Calculated properties

| crystal | space group | case | method | remark | result |
|---|---|---|---|---|---|
| alpha-alumina | R-3c | Nb replacing Al, μ_tot(q = +2) = 0 μB, μ_tot(q = +1) = 1 μB | HISS | such values missed their lab check | vertical emission energy for radiative capture of an electron by the defect in charge state +2 4.15 eV; vertical optical transition energy for electron ionization at q = +1 6.76 eV; photon energy of vertical emission on hole capture at charge +1, if radiative 2.68 eV; vertical absorption energy for exciting a valence band electron to the defect at charge +2 5.30 eV |
| beta-gallium oxide | - | H–Li complex (H(i)–Li(Ga)), Ga site type: 4 × O at mean 1.84 Å, spin polarization 2 μB at q = +1 and 1 μB at q = 0 | HISS | such values missed their lab check | vertical emission energy for radiative capture of an electron by the defect in charge state +1 2.23 eV; vertical optical transition energy for electron ionization at q = 0 5.11 eV |
| wurtzite aluminum nitride | - | vacancy–Ge complex (V(N)–Ge(Al)), spin state with total moment 0 μB for defect charge 0 and 1 μB for defect charge -1, metastable form of the defect at charge 0 | HISS | one charge is never the lowest (negative U); such values missed their lab check | vertical emission energy for radiative capture of an electron by the defect in charge state 0 0.46 eV; vertical optical transition energy for electron ionization at q = -1 2.15 eV; photon energy of vertical emission on hole capture at charge -1, if radiative 4.47 eV; vertical absorption energy for exciting a valence band electron to the defect at charge 0 6.15 eV |
| o-hafnium oxide | Pca2_1 | interstitial O, μ_tot(q = +1) = 1 μB, μ_tot(q = 0) = 0 μB | r2SCAN | one charge is never the lowest (negative U); such energies were too low in their lab check | vertical emission energy for radiative capture of an electron by the defect in charge state +1 3.73 eV; vertical absorption energy for exciting a valence band electron to the defect at charge +1 1.21 eV |
| 4H-SiC | P63mc | vacancy of Si next to interstitial H, on the hexagonal site of Si, net spin 2 μB at charge -1 and 1 μB at charge -2, in a metastable form at charge -2 | DD-r²SCAN | the spin is unsure; such values missed their lab check | vertical emission energy for radiative capture of an electron by the defect in charge state -1 0.64 eV; vertical optical transition energy for electron ionization at q = -2 1.41 eV; photon energy of vertical emission on hole capture at charge -2, if radiative 2.10 eV; vertical absorption energy for exciting a valence band electron to the defect at charge -1 2.86 eV |
| quartz (silica) | P3_221 | Sn–Ge complex (Sn(Si)–Ge(Si)), μ_tot(q = -1) = 1 μB, μ_tot(q = -2) = 0 μB | DD-r²SCAN | the same atoms are lower as another defect; such values missed their lab check | vertical emission energy for radiative capture of an electron by the defect in charge state -1 0.61 eV; vertical optical transition energy for electron ionization at q = -2 3.79 eV; photon energy of vertical emission on hole capture at charge -2, if radiative 6.79 eV; vertical absorption energy for exciting a valence band electron to the defect at charge -1 9.97 eV |
| cubic yttrium oxide | - | Sb replacing Y, Y site type: 6 × O at mean 2.28 Å, spin polarization 1 μB at q = -1 and 0 μB at q = -2 | HISS | one charge is never the lowest (negative U); the host also self-traps holes; such values missed their lab check | photon energy of vertical emission on hole capture at charge -2, if radiative 3.71 eV; vertical absorption energy for exciting a valence band electron to the defect at charge -1 6.06 eV |
| silicon-I | - | Te–Sn complex (Te(Si)–Sn(Si)), μ_tot(q = +1) = 1 μB, μ_tot(q = 0) = 0 μB | DD-r²SCAN | depends on the cell's size; such values missed their lab check | vertical emission energy for radiative capture of an electron by the defect in charge state +1 0.14 eV; vertical optical transition energy for electron ionization at q = 0 0.17 eV; photon energy of vertical emission on hole capture at charge 0, if radiative 0.98 eV; vertical absorption energy for exciting a valence band electron to the defect at charge +1 1.01 eV |